Computed values

## Al3BN2P2 (#156), V(P)^{0} (3-fold site), calculated in a cell of 32 atoms
DFT-r2SCAN results
mean outward relaxation of the nearest neighbours around the defect: 0.243 angstrom
largest atomic shift in the host crystal: 0.253 angstrom

## MnCo2Sn (#123), V(Mn)^{0}, calculated in a cell of 32 atoms
DFT-r2SCAN results
mean outward relaxation of the nearest neighbours around the defect: -0.004 angstrom
largest atomic shift in the host crystal: 0.126 angstrom

## Pt9CuZn2 (P4/mmm), neutral Pt vacancy (site 1 of 4), 48-atom cell
DFT-r2SCAN results
mean outward relaxation of the nearest neighbours around the defect: -0.050 angstrom
largest atomic shift in the host crystal: 0.063 angstrom

## CoNiGe (#26), V(Ni)^{0} (next to 4 Co, 5 Ge and 4 Ni), calculated in a cell of 24 atoms
DFT-PBEsol results
mean outward relaxation of the nearest neighbours around the defect: -0.032 angstrom
largest atomic shift in the host crystal: 0.229 angstrom

## ordered ZnS0.125Se0.875 (#160), V(Zn)^{0} (site 6 of 8), calculated in a cell of 48 atoms
DFT-r2SCAN results
mean outward relaxation of the nearest neighbours around the defect: -0.119 angstrom
largest atomic shift in the host crystal: 0.129 angstrom

## ordered In0.625Ga0.375Se0.5S0.5 (#1), V(Se)^{0} (site 4 of 4), calculated in a cell of 32 atoms
r2SCAN+D3(BJ) results
mean outward relaxation of the nearest neighbours around the defect: -0.179 angstrom
largest atomic shift in the host crystal: 0.446 angstrom

## Ga3Al2BAs6 (#156), Al(Ga)^{0} (site 3 of 3), calculated in a cell of 48 atoms
DFT-r2SCAN results
mean outward relaxation of the nearest neighbours around the defect: -0.002 angstrom
largest atomic shift in the host crystal: 0.004 angstrom

## Fe2Ir9Ni (#123), Ni(Fe)^{0}, calculated in a cell of 48 atoms
DFT-r2SCAN results
mean outward relaxation of the nearest neighbours around the defect: 0.006 angstrom
largest atomic shift in the host crystal: 0.050 angstrom

## SrCo2Ga2 (I4/mmm), neutral Ga vacancy, 25-atom cell
DFT-r2SCAN results
mean outward relaxation of the nearest neighbours around the defect: -0.446 angstrom
largest atomic shift in the host crystal: 0.466 angstrom

## aluminum telluride (#109), V(Te)^{0} (2-fold site), calculated in a cell of 40 atoms
DFT-HSE06 results
mean outward relaxation of the nearest neighbours around the defect: -0.466 angstrom
largest atomic shift in the host crystal: 0.552 angstrom

## ordered Sr0.25Ca0.75Zn2 (#156), V(Zn)^{0} (site 4 of 4), calculated in a cell of 36 atoms
DFT-r2SCAN results
mean outward relaxation of the nearest neighbours around the defect: 0.009 angstrom
largest atomic shift in the host crystal: 0.195 angstrom

## La2MnPt9 (#123), V(Pt)^{0} (site 3 of 4), calculated in a cell of 24 atoms
DFT-PBEsol results
mean outward relaxation of the nearest neighbours around the defect: 0.005 angstrom
largest atomic shift in the host crystal: 0.056 angstrom

## Ba2Pt6BSb (#166), V(Pt)^{0}, calculated in a cell of 30 atoms
DFT-r2SCAN results
mean outward relaxation of the nearest neighbours around the defect: 0.003 angstrom
largest atomic shift in the host crystal: 0.359 angstrom

## Bi4V2O11 (#2), v(O)^{0} (site 5 of 6), calculated in a cell of 34 atoms
DFT-HSE06 results
mean outward relaxation of the nearest neighbours around the defect: 0.283 angstrom
largest atomic shift in the host crystal: 0.696 angstrom

## Ti2Rh2Ni2GaAl (P-4m2), neutral Al-on-Ga antisite, 32-atom cell
DFT-r2SCAN results
mean outward relaxation of the nearest neighbours around the defect: -0.019 angstrom
largest atomic shift in the host crystal: 0.027 angstrom

## Sc4Pd2AgGa (R-3m), neutral Ag-on-Sc antisite (14-fold site), 32-atom cell
DFT-r2SCAN results
mean outward relaxation of the nearest neighbours around the defect: 0.005 angstrom
largest atomic shift in the host crystal: 0.178 angstrom

## ordered InP0.5As0.5 (#25), V(In)^{0} (site 1 of 5), calculated in a cell of 32 atoms
DFT-r2SCAN results
mean outward relaxation of the nearest neighbours around the defect: -0.746 angstrom
largest atomic shift in the host crystal: 2.433 angstrom

## BaSeS (Cmcm), neutral Ba vacancy, 30-atom cell
r2SCAN+D3(BJ) results
mean outward relaxation of the nearest neighbours around the defect: 0.089 angstrom
largest atomic shift in the host crystal: 0.183 angstrom

## Sr3Bi2S4Te2 (#166), V(S)^{0} (next to 6 Sr), calculated in a cell of 33 atoms
r2SCAN+D3(BJ) results
mean outward relaxation of the nearest neighbours around the defect: 0.013 angstrom
largest atomic shift in the host crystal: 0.018 angstrom

## Sc4RuAg3 (#123), V(Ag)^{0} (next to 5 Ag, 1 Ru and 8 Sc), calculated in a cell of 32 atoms
DFT-r2SCAN results
mean outward relaxation of the nearest neighbours around the defect: -0.021 angstrom
largest atomic shift in the host crystal: 0.051 angstrom

## WMo2AlN4 (#156), V(N)^{0} (next to 1 Mo and 3 W), calculated in a cell of 32 atoms
DFT-r2SCAN results
mean outward relaxation of the nearest neighbours around the defect: -0.004 angstrom
largest atomic shift in the host crystal: 0.204 angstrom

## IrAgCu6 (P4/mmm), neutral Cu vacancy (next to 4 Ag and 8 Cu), 32-atom cell
DFT-r2SCAN results
mean outward relaxation of the nearest neighbours around the defect: -0.009 angstrom
largest atomic shift in the host crystal: 0.099 angstrom

## InSb2O4Br (#123), V(O)^{0}, calculated in a cell of 32 atoms
DFT-r2SCAN results
mean outward relaxation of the nearest neighbours around the defect: -0.005 angstrom
largest atomic shift in the host crystal: 0.233 angstrom

## Zr3InC (#12), V(Zr)^{0} (14-fold site), calculated in a cell of 30 atoms
DFT-r2SCAN results
mean outward relaxation of the nearest neighbours around the defect: -0.004 angstrom
largest atomic shift in the host crystal: 0.458 angstrom